GGA-PBEsol predicts that CoNiSi4(11-20) surface in R-3m (5.7 Å thin film) has a work function Φ of 4.94 eV.
GGA-PBE predicts that a sheet of ZrSnSe4 has a DOS within ~0.4 eV of EF of 0.216 states/eV per atom.
HSE06@PBE predicts that the (100) surface of GaAl4P5 in I-4 (4.4 Å film) has a theoretical smallest direct gap of 1.320 eV.
revPBE gives SiSn in F-43m a theoretical widest gap in the density of states around EF of 0.289 eV and a theoretical E_LUMO − E_HOMO of 0.289 eV.
vdW-DF-cx gives B2 NiGa a DOS within ~0.4 eV of EF of 0.483 states/eV per atom.
r2SCAN meta-GGA predicts that Sn3CSi8 in Cm (remark: doubtful: it includes the strain energy of another functional's geometry) has an E_mix (ref. SnSi2 and CSi2, both Cm) of 14.89 meV per atom.
GGA-PBE predicts that the (11-20) surface of CdMgTe2 in P3m1 (9.3 Å film) has a mean nearest-neighbor separation of 2.783 Å, a slab thickness between the outermost nuclei of 7.465 Å and a minimum interatomic distance of 2.744 Å.
In the lab, bulk Si (diamond, Fd-3m) shows a smallest direct gap of 3.45 eV (single crystal, onset of direct transitions). GGA-PBEsol gives the (11-20) surface of hexagonal diamond Si in P63/mmc (11.5 Å film, hydrogen-capped) a theoretical smallest direct gap of 1.307 eV.